r2SCAN meta-GGA predicts that PaV2Si2C (space group P4/mmm, tetragonal) has a cell volume per atom of 14.3 A^3/atom.
r2SCAN meta-GGA gives Cu2GaO4 (space group I4_1/amd, tetragonal) a cell volume per atom of 10.1 A^3/atom.